DFT results

[PET-OMAD-S (machine-learned potential)] InAlTe2 (C2/m, monoclinic): E_form = -0.24 eV atom⁻¹
[r2SCAN] MgZn4Te3Se2 (P1, triclinic): E_form = -0.76 eV atom⁻¹
[HSE06] In3AlN4 (R3m): E_form = -0.22 eV atom⁻¹
[LDA] RbAgAlF6 (C2, monoclinic): E_form = -2.71 eV atom⁻¹
[HSE06] Sc2HfMn (P4/mmm) (remark: doubtful): E_form = 0.04 eV atom⁻¹
[HSE06] Cu2Ga2Se3Te (C2, monoclinic): E_form = -0.57 eV atom⁻¹
[LDA] SnO2 (Cc, monoclinic): E_form = -1.40 eV atom⁻¹ [observed: SnO2 (rutile, P42/mnm): formation enthalpy -138.8 kcal/mol]
[MS0] Sn3GeSi6 (R3m) (remark: doubtful: it includes the strain energy of another functional's geometry): E_form = 0.19 eV atom⁻¹
[HSE06] Mg2GaSn (I4/mmm): E_form = -0.11 eV atom⁻¹
[HSE06] ZrCoNiZn (F-43m, cubic): E_form = -0.17 eV atom⁻¹
[PBEsol] AgIn2Au (I4mm, tetragonal): E_form = -0.08 eV atom⁻¹
[PET-OMat-S (machine-learned potential)] LaYIrPd (F-43m): E_form = -0.77 eV atom⁻¹
[r2SCAN] GePb9 (R3m): E_form = 0.19 eV atom⁻¹
[N12] HfZrIn (I4mm, tetragonal): E_form = -0.22 eV atom⁻¹
[r2SCAN] Pb3SnSe4 (R-3m): E_form = -0.61 eV atom⁻¹
[HSE06] HfNF (R-3m): E_form = -2.64 eV atom⁻¹
[r²SCAN+D3(BJ)] Ca2LaSc (P4mm, tetragonal): E_form = 0.09 eV atom⁻¹
[BLYP] Cu2AgZn (P4/mmm, tetragonal): E_form = 0.00 eV atom⁻¹
[r2SCAN] YRh3Sn2 (P6mm, hexagonal): E_form = -0.73 eV atom⁻¹
[HSE06] CeIrCoO6 (P312, trigonal): E_form = -1.76 eV atom⁻¹
[r2SCAN] La4Al3Ga (Cm): E_form = -0.49 eV atom⁻¹
[HSE06] NaCl2 (I4/mmm, tetragonal): E_form = -1.27 eV atom⁻¹
[SG4] Hf2TiSnS4Se4 (C2/m, monoclinic) (remark: doubtful: it includes the strain energy of another functional's geometry): E_form = -1.04 eV atom⁻¹
[r²SCAN+rVV10] Ta2HfVN4 (P4mm, tetragonal): E_form = -1.33 eV atom⁻¹
[SevenNet-0 (machine-learned potential)] SrInGe (C2/m, monoclinic): E_form = -0.49 eV atom⁻¹
[r2SCAN] BaSr5Ga6 (Cm, monoclinic): E_form = -0.48 eV atom⁻¹
[rVV10] Ca2Pd4SiGeAs2 (Amm2, orthorhombic) (remark: doubtful: it includes the strain energy of another functional's geometry): E_form = -0.68 eV atom⁻¹
[N12] As2O2Se (I4/mmm, tetragonal): E_form = -0.48 eV atom⁻¹
[HSE06] V8NiPd2Pt (C2/m, monoclinic): E_form = -0.23 eV atom⁻¹
[PBEsol] AgAlS2 (R3m): E_form = -0.72 eV atom⁻¹
[HSE06] Ti2PtAl3 (Cmmm): E_form = -0.76 eV atom⁻¹
[PET-OMAD-S (machine-learned potential)] Ca4NAsTe (Cmcm, orthorhombic): E_form = -1.31 eV atom⁻¹